DFT results

Compound; Symmetry; Functional; Unit cell dimension a [Å]; Lattice parameter c [Å]; observed
chalcopyrite CdGeAs2; #122; HSEsol; 5.914; 11.223; a = 5.949 Å